the gas-phase reaction Ir(hfac)(C2H4)2 → Ir(C2H4)2 + hfac (hfac: hexafluoroacetylacetonato) was studied in r²SCAN-D4//PBE0-D3(BJ) (remark: not checked against measurements), where its bond dissociation enthalpy at 298 K equals 395.1 kJ mol⁻¹.

HBr on Br-precovered Mo(110) (5.3 Br/nm²) (in-plane cell area 1.12 nm²) was studied in rev-vdW-DF2, where its net Bader charge of the adsorbate equals 0.00 e, its adsorption-induced work function change equals -0.22 eV and its highest harmonic vibrational frequency of the adsorbate equals 2149 cm-1.

Within r²SCAN, a free-standing 0.98 nm diameter [110] nanowire of RuAl [Pm-3m] (24 atoms per repeat, as Al12Ru12) (remark: magnetic here, unlike the bulk, perhaps spuriously) is found to have an average bond length change upon relaxation from the ideal cut of -1.8 % and a maximum internuclear distance across the wire of 8.6 Å.

The reaction O-Zr(NMe2)3* + NH3 → O-Zr(NH2)(NMe2)2* + HNMe2 (co-reactant's ligand exchange; following O-H* + Zr(NMe2)4 → O-Zr(NMe2)3* + HNMe2; the grafted Zr is bonded to one O and one OH of the surface) on OH-terminated α-cristobalite SiO2(101), 4.9 single SiOH/nm² (A = 1.63 nm² per surface cell) was studied in RPBE//r²SCAN+rVV10 (remark: r2SCAN+rVV10 missed its lab check on barriers; a barrierless path may exist; a lower path may exist), where its E_a from the adsorbed state equals 1.25 eV and its E_TS − E(separated reactants) equals 1.22 eV.

Within transition-state theory on RPBE//r²SCAN+rVV10, the etch step (*Si)(*SiH)2SiH + HF(g) + H2O(g) → (*Si)(*SiH)2SiF + H2(g) + H2O(g) (HF replacing H, with H2O as the proton's relay) on Si(110), with one H on each top Si atom (1.25 nm² cell) (remark: r2SCAN+rVV10 missed its lab check on barriers) is found to have a common logarithm of the rate coefficient in s⁻¹ for crossing the barrier from the adsorbed state at 25 °C of -13.7.

the cyclic adsorbate cyclo[CH2CHCHCHCHCH] on a Ru(0001) slab was studied in rev-vdW-DF2, where its shortest C–Ru bond length between adsorbate and surface equals 2.14 Å and its longest C-C bond length in the adsorbate equals 1.51 Å.

Within rev-vdW-DF2, an ordered monolayer of the phosphonic acid C4H11O3P (R-PO(OH)2 → RPO3H* + H*, R = butyl, H* on a surface anion) on bare monoclinic ZrO2(-111) (2.25 molecules per nm², 1 per cell) (remark: this kind of calculation missed its lab check; such tilts were far too large; protons moved, so the layer isn't quite the equation's product) is found to have a tilt angle of the tails relative to the surface normal of 94 deg.

A Si atom (bonded to 3 H and N, and to O of the surface) of intact adsorbed SiH3(NMe2) on clean a-InGaZnO4 slab (0.86 nm⁻² coverage) was studied in PBEsol ΔSCF on r²SCAN+rVV10 geometries (remark: its lab check passed, but had no case like this; one small patch, and a learned potential made the glass; at best metastable, as a reacted form is lower), where its binding energy E_b of the silicon 2p3/2 level with respect to the vacuum level of the surface without adsorbates (calibrated to one measured line) equals 106.58 eV.